Computed values

transition-state theory on optB88-vdW//r2SCAN+rVV10 gives the reaction Hf(NMe2)4 → Hf(NMe2)3* + NMe2* (Hf(NMe2)4 = tetrakis(dimethylamido)hafnium) at a full inhibitor layer of (3-aminopropyl)triethoxysilane (bound by APTES → SiC7H18NO2* + C2H5O*; 1.3 per nm²) on bare W(110) slab (1.48 nm² cell, gas at 10 Pa) (remark: not checked against measurements; an unconfirmed saddle; its electronic state is in doubt; the reference layer relaxed to a lower form; with estimated vibrations) a log10(k/s⁻¹) from the adsorbed state at 250 °C of -19.2.